DFT results

At the HSE03+SOC level, Mg on the Al site in B20 PtAl (No. 198) (Mg doping level: 25%) shows a density of states within about 0.4 eV of the Fermi level of 0.326 states/eV per atom.

According to HSE06 hybrid DFT, tetragonal AuHf (No. 129) has a density of states within about 0.4 eV of the Fermi level of 0.367 states/eV per atom.

At the HSE12 level, gamma-VH2 (Fm-3m) shows a density of states within about 0.4 eV of the Fermi level of 0.373 states/eV per atom.

According to r2SCAN+rVV10, V substituting for Mo in W4Mo (I4/m) (1 in 5) has a density of states within about 0.4 eV of the Fermi level of 0.451 states/eV per atom.

At the MS0 level, a neutral S vacancy in LaYS2 (R-3m) (28-atom cell) shows a density of states within about 0.4 eV of the Fermi level of 0.484 states/eV per atom.

According to mTASK, rhombohedral Ru₂IrNiAl₄ (No. 166) has a density of states within about 0.4 eV of the Fermi level of 0.167 states/eV per atom.

According to SOGGA, Zr on the Hf site (site 2 of 2) in rhombohedral HfAs (No. 160) (1 in every 14 substituted) has a density of states within about 0.4 eV of the Fermi level of 0.272 states/eV per atom.

At the MS1 level, Cl on the O site in tetragonal La₂BiO₂ (No. 139) (1 in every 10 substituted) (remark: doubtful: the average over energy may be far from the value at the Fermi level itself, and can even change the other way) shows a density of states within about 0.4 eV of the Fermi level of 0.149 states/eV per atom.

At the vdW-DF3-opt2 level, Si on the Ga site in cubic NiGaSn (No. 216) (1 in every 8 substituted) shows a density of states within about 0.4 eV of the Fermi level of 0.359 states/eV per atom.

At the r2SCAN meta-GGA level, Zn3PbSe4 (Pm-3m) shows a density of states within about 0.4 eV of the Fermi level of 0.157 states/eV per atom.

According to rVV10, a neutral W vacancy (site 2 of 3) in TaW3S2Se6 (Pmm2) (24-atom cell) has a density of states within about 0.4 eV of the Fermi level of 0.317 states/eV per atom.

At the rVV10 level, Bi on the Re site (next to 4 S and 2 Se) in orthorhombic MoReS₃Se (No. 25) (1 in every 4 substituted) shows a density of states within about 0.4 eV of the Fermi level of 0.454 states/eV per atom.

At the BEEF-vdW level, S on the Se site (3-fold site) in rhombohedral Sb₃Se₄ (No. 166) (1 in every 16 substituted) shows a density of states within about 0.4 eV of the Fermi level of 0.409 states/eV per atom.

At the MS0 level, tetragonal Mg₂Rh₅GaB₂ (No. 127) shows a density of states within about 0.4 eV of the Fermi level of 0.253 states/eV per atom.

At the DFT-LDA level, trigonal In₅GaTe₄Se₂ (No. 156) shows a density of states within about 0.4 eV of the Fermi level of 0.432 states/eV per atom.

At the DFT-LDA level, monoclinic ScHf₂ZrN₄ (No. 10) shows a density of states within about 0.4 eV of the Fermi level of 0.291 states/eV per atom.

According to GGA-PBEsol, As on the Se site in B1 cadmium selenide (1 in every 27 substituted) has a density of states within about 0.4 eV of the Fermi level of 0.260 states/eV per atom.

According to GFN1-xTB (tight binding), As on the S site in orthorhombic NbMoSSe₃ (No. 25) (1 in every 4 substituted) has a density of states within about 0.4 eV of the Fermi level of 0.704 states/eV per atom.

According to HSEsol, Ti on the Zr site in orthorhombic ZrCuGe (No. 62) (1 in every 8 substituted) has a density of states within about 0.4 eV of the Fermi level of 0.323 states/eV per atom.

According to WC, Sn on the Al site (site 4 of 5) in trigonal InAl₅P₃As₃ (No. 156) (Sn doping level: 20%) has a density of states within about 0.4 eV of the Fermi level of 0.304 states/eV per atom.

At the HSE03+SOC level, orthorhombic Zr₃TiNb₂Sn₂Pb (No. 38) shows a density of states within about 0.4 eV of the Fermi level of 0.744 states/eV per atom.

At the r2SCAN meta-GGA level, Pb on the Si site in tetragonal Y₂Pt₄Ga₃Si (No. 115) (1 in every 4 substituted) shows a density of states within about 0.4 eV of the Fermi level of 0.431 states/eV per atom.

At the r2SCAN meta-GGA level, Mn substituting for Y (17-fold site) in YSi3 (I4/mmm) (1 in 8) shows a density of states within about 0.4 eV of the Fermi level of 0.346 states/eV per atom, a spin polarisation near the Fermi level of -2.48 %, a net spin moment of the cell of 4.035 μB and a largest spin moment on one atom of 4.071 μB.

According to GGA-PBEsol, Ge on the O site (site 1 of 3) in gamma-trititanium pentoxide (No. 15) (1 in every 20 substituted) (remark: doubtful: the average over energy may be far from the value at the Fermi level itself, and can even change the other way) has a density of states within about 0.4 eV of the Fermi level of 0.625 states/eV per atom.